Calculated properties

1. Zn<sub>2</sub>Hg<sub>4</sub>Se<sub>3</sub>Te<sub>3</sub> (P3m1), substitutional Cd impurity at the Zn site (next to 4 Se), 1-in-6 replacement: BLYP (remark: doubtful: it includes the strain energy of another functional's geometry) ΔE<sub>sub</sub> -0.17 eV
2. Au<sub>6</sub>MgGe (P4/mmm), substitutional As impurity at the Ge site, 1-in-4 replacement: HSE06 hybrid DFT ΔE<sub>sub</sub> 0.05 eV
3. PdP<sub>3</sub> (Im-3), substitutional As impurity at the P site, 1-in-24 replacement: SevenNet-0 (machine-learned potential) ΔE<sub>sub</sub> 0.15 eV
4. stannite SnCdCu<sub>2</sub>S<sub>4</sub>, substitutional Nb impurity at the Cd site, 1-in-4 replacement: GGA-PBEsol ΔE<sub>sub</sub> 0.43 eV
5. WLiF<sub>6</sub> (Fm-3m), substitutional Br impurity at the F site, 1-in-24 replacement: r2SCAN meta-GGA (remark: doubtful: it includes the strain energy of another functional's geometry) ΔE<sub>sub</sub> 2.90 eV
6. Ba2Pt6GaGe (R-3m), K substituting for Ba, 1 in 6: r2SCAN+SOC (remark: doubtful: it includes the strain energy of another functional's geometry) ΔE<sub>sub</sub> 1.81 eV
7. Ti2Co3Al3 (P4mm), Zn substituting for Al (12-fold site), 1 in 12: HSE06 hybrid DFT ΔE<sub>sub</sub> 0.44 eV
8. Sc<sub>5</sub>C (R-3m), substitutional P impurity at the C site, 1-in-4 replacement: r2SCAN meta-GGA ΔE<sub>sub</sub> -0.56 eV
9. PdCs<sub>2</sub>F<sub>4</sub> (P4/mmm), substitutional Sr impurity at the Cs site, 1-in-8 replacement: r2SCAN meta-GGA ΔE<sub>sub</sub> -2.20 eV
10. Zn<sub>2</sub>RbBO<sub>3</sub>Br<sub>2</sub> (R32), substitutional Se impurity at the Br site, 1-in-8 replacement: r2SCAN meta-GGA ΔE<sub>sub</sub> 2.81 eV
11. ZnGaAsS (R3m), Ge substituting for Ga, 1 in 13: r2SCAN meta-GGA (remark: doubtful) ΔE<sub>sub</sub> 1.94 eV
12. orthorhombic TiCaO<sub>3</sub> (Pnma), substitutional Sc impurity at the Ca site, 1-in-8 replacement: r2SCAN meta-GGA ΔE<sub>sub</sub> -0.07 eV
13. Al<sub>4</sub>SrO<sub>7</sub> (C2/c), substitutional Hf impurity at the Al site (site 2 of 2), 1-in-8 replacement: r2SCAN meta-GGA ΔE<sub>sub</sub> 1.94 eV
14. luzonite Cu<sub>3</sub>AsS<sub>4</sub>, substitutional Pt impurity at the Cu site (site 1 of 2), 1-in-12 replacement: r2SCAN meta-GGA ΔE<sub>sub</sub> 1.24 eV
15. WAl5 (P6322), Mg substituting for W, 1 in 8: HSE06 hybrid DFT ΔE<sub>sub</sub> 2.42 eV
16. Al<sub>5</sub>PtCo<sub>2</sub>Ir<sub>2</sub> (P-1), substitutional Ga impurity at the Al site (next to 6 Al, 3 Co, 4 Ir and 1 Pt), 1-in-15 replacement: GGA-PBEsol ΔE<sub>sub</sub> 0.85 eV
17. Fe4AlSi3 (P4/mmm), In substituting for Al, 1 in 4: HSE06 hybrid DFT (remark: doubtful: it includes the strain energy of another functional's geometry) ΔE<sub>sub</sub> 3.51 eV
18. Ti2Nb5Mo (I4/mmm), Hf substituting for Nb (14-fold site), 1 in 20: r2SCAN meta-GGA ΔE<sub>sub</sub> 0.16 eV
19. Ba3Ga5 (P63/mmc), La substituting for Ba (18-fold site), 1 in 12: PET-MAD-S 1.6 (machine-learned potential) ΔE<sub>sub</sub> 0.69 eV
20. InPtMg<sub>2</sub>Sr (I4mm), substitutional Hg impurity at the In site, 1-in-5 replacement: GGA-PBEsol ΔE<sub>sub</sub> -0.33 eV
21. SnPd<sub>7</sub>P<sub>2</sub>Te<sub>2</sub> (I4/mmm), substitutional Sb impurity at the Te site, 1-in-4 replacement: r2SCAN meta-GGA ΔE<sub>sub</sub> 0.20 eV
22. PbO<sub>2</sub> (Pnma), substitutional Hf impurity at the Pb site, 1-in-8 replacement: HSE06 hybrid DFT (remark: doubtful: it includes the strain energy of another functional's geometry) ΔE<sub>sub</sub> -8.57 eV
23. CoAg2Al2 (I4mm), In substituting for Al (12-fold site), 1 in 10: r2SCAN+rVV10 ΔE<sub>sub</sub> 0.30 eV
24. W<sub>3</sub>Ta<sub>2</sub>S<sub>5</sub>Se<sub>5</sub> (Cm), substitutional Te impurity at the Se site (site 1 of 5), 1-in-15 replacement: HSE06+D3(BJ) ΔE<sub>sub</sub> 0.88 eV